Calculated properties

CuNiCo4 (space group F-43m), on the lattice of TiNiCo4 by DFT (r2SCAN) → net magnetic moment μ 1.4 μ_B/atom
tetragonal FeNi3 (space group P4/mmm, No. 123), on the lattice of FePt3 by DFT-PBEsol → net magnetic moment μ 0.1 μ_B/atom [expt.: unstrained FeNi3 (Cu3Au type, Pm-3m): saturation moment per atom = 1.2 μB (ordered, approximate)]